First-principles data

Experimentally, AlCu (C2/m) has a band gap of 0 eV (metallic, no gap). When AlCu [I4₁/amd] is calculated with hybrid DFT (HSE06), the theoretical band gap is 0.00 eV.

We ran PBEsol+DMFT on Fe₉AlZn₂ [P3̄m1] and found that its theoretical band gap is 0.00 eV.

When GaY2BP4 [Pm] is calculated with hybrid DFT (HSE06), the theoretical band gap is 0.00 eV.

When Cs₂HfBr₅I [I4mm] (uniaxial strain ε = -1% along [110]) is calculated with DFT-PBEsol, the theoretical band gap is 2.61 eV.

When WRuN [C2/m] is calculated with DFT (LDA), the theoretical band gap is 0.00 eV.

As measured, unstrained CuAlSnSe4 (tetragonal) has a band gap of 1.9 eV. We ran hybrid DFT (HSE06) on CuAlSnSe₄ [I4̄] (under biaxial strain of +2% in the (001) plane) and found that its theoretical band gap is 1.84 eV.

We ran vdW-DF3-opt1 on ZrPt₂S₂Te₄ [P3m1] (P = 1.5 GPa) and found that its theoretical band gap is 0.00 eV.

When Pb₄SSe₂Te [P4/mmm] (under biaxial strain of -1% in the (001) plane) is calculated with DFT (LDA), the theoretical band gap is 0.00 eV.

When Ba₃SrAg₄Se₆ [Cm] is calculated with AM05, the theoretical band gap is 1.01 eV.

We ran DFT-PBEsol on MnFePt [Imm2] (remark: not the ground state) and found that its theoretical band gap is 0.00 eV.

When MoPt₂Au₂ [P3̄m1] is calculated with hybrid DFT (HSE06), the theoretical band gap is 0.00 eV.

We ran DFT (r2SCAN) on Mg₂PtPd [I4/mmm] and found that its theoretical band gap is 0.00 eV.

We ran DSH on GaAlB2N4 [Pm] and found that its theoretical band gap is 5.93 eV.

Experiment gives AlAs (F-43m) a band gap of 2.17 eV (300 K, indirect). We ran M06-SX on NiAs-type AlAs [P6₃/mmc] and found that its theoretical band gap is 0.00 eV.

We ran LAK on K₄GaBr₅ [I4] and found that its theoretical band gap is 3.89 eV.

When WTiN [P2/m] is calculated with HISS, the theoretical band gap is 0.00 eV.